Computed values

1. cubic CdTe: r2SCAN+rVV10, quasi-harmonic to first order direction-averaged linear expansion coefficient α_L(300 K) computed with the r2SCAN functional 4.4 ×10⁻⁶ K⁻¹, r²SCAN mean coefficient of linear thermal expansion (CLTE) between 300 and 1000 K 4.6 ×10⁻⁶ K⁻¹, average Grüneisen parameter at 300 K (r2SCAN) 0.47, r2SCAN thermal pressure coefficient at 300 K 0.55 MPa/K; vs observed: linear thermal expansion coefficient = 4.9 10⁻⁶/K (zincblende, average), Grüneisen parameter = -0.85 (limit T to 0 K, from thermal data)
2. MgHg4Te5 [I-4m2]: r2SCAN+rVV10 E_form -0.33 eV atom⁻¹